First-principles data

Task: estimate the DFT (PBEsol) result for monoclinic Ni4Sn3Sb (C2/m).
Answer: formation enthalpy -0.33 eV atom⁻¹

Task: estimate the HSE06 hybrid DFT result for hexagonal Ti3VC2P2 (P-6m2) (15% unlike-species pairs, P-6m2 ordering) (remark: doubtful: it includes the strain energy of another functional's geometry).
Answer: formation enthalpy -1.08 eV atom⁻¹

Q: What does DFT (PBEsol) give for hexagonal MnCoP (P-62m)?
A: The formation enthalpy is -0.69 eV atom⁻¹.

Task: estimate the SevenNet-0 (machine-learned potential) result for orthorhombic SrPdSi2 (Cmcm).
Answer: formation enthalpy -0.64 eV atom⁻¹